Computed values

Ga5Al3Sb4As4 in Amm2, No. 38 (+3% [100] uniaxial strain, lateral dimensions fixed) was studied in PET-OMat-S (machine-learned potential) (remark: without LO-TO splitting), where its highest Γ-point phonon frequency equals 318 1/cm. KAg3ZrSe4 in P-43m, No. 215 was studied in HSE06 hybrid DFT (remark: without LO-TO splitting), where its highest Γ-point phonon frequency equals 283 1/cm. Within SCAN0, NaCaCoH6 in F-43m is found to have a theoretical energy band gap of 5.80 eV. ordered Zr0.5Ti0.5Te2 in P2/m, No. 10 (at 1.5 GPa) was studied in PBEsol+DMFT, where its long-time d-shell moment in the paramagnet (maximum over sites) equals 0.114 Bohr magnetons, its maximum instantaneous local moment of a d shell equals 1.547 Bohr magnetons and its ratio of the quasiparticle effective mass to the band mass equals 1.092. GaAl5P3As3 in Pmm2, No. 25 was studied in DFT (PBEsol), where its incompressibility equals 79 GPa. Within GFN1-xTB (tight binding), rock-salt PbTe (+2.25% [110] uniaxial strain, lateral dimensions fixed) is found to have an E(ε) − E(0) of 7.821 meV atom⁻¹ and an axial stress under uniaxial loading (tensile positive) of 3.609 GPa. Within rVV10, Nb3MoS8 in R3m, No. 160 is found to have an a of 6.681 angstrom, a c of 18.21 angstrom, a ρ_calc of 4.467 g cm⁻³, an average nearest-neighbor distance of 2.470 angstrom, a shortest Nb nearest-neighbour distance of 2.481 angstrom and a longest Nb–X distance (X = first-shell neighbor) of 2.503 angstrom. Within mBEEF, Sr4ZnIn in P4/mmm (+2.4% uniaxial strain along [001]) is found to have a N(E) within ~0.2 eV of EF of 0.810 states/eV per atom. YHTeSe in Pm, No. 6 was studied in PET-MAD-S 1.6+D3(BJ) (machine-learned potential), where its lowest Γ-point phonon frequency excluding acoustic modes (imaginary reported as negative) equals 39.62 1/cm. LaZrPd2 in P4/mmm, No. 123 was studied in r2SCAN+SOC, where its N(E) within ~0.2 eV of EF equals 0.894 states/eV per atom. Within SG4, LaSn2 in P-3m1, No. 164 is found to have a formation enthalpy of -0.65 eV atom⁻¹. Within DFT (PBEsol), Zr8AgAuIn2 in C2/m, No. 12 (biaxial ε∥ = +1%, (001) plane) (remark: without LO-TO splitting) is found to have a highest Γ-point phonon frequency of 214 1/cm. NaCaAt3 in P63/mmc, No. 194 was studied in r2SCAN+D3(BJ)-ATM (remark: without LO-TO splitting), where its highest Γ-point phonon frequency equals 234 1/cm. HfTiSe2Te2 in P3m1, No. 156 (biaxial ε∥ = +2%, (0001) plane) was studied in r2SCAN-L, where its N(E) within ~0.2 eV of EF equals 0.266 states/eV per atom. FeWB4 in Immm, No. 71 was studied in PET-OMat-S (machine-learned potential), where its lowest Γ-point phonon frequency excluding acoustic modes (imaginary reported as negative) equals -58.08 1/cm. Within r2SCAN meta-GGA, Cd4ZnSeTe4 in I-4m2, No. 119 is found to have a formation enthalpy of -0.59 eV atom⁻¹.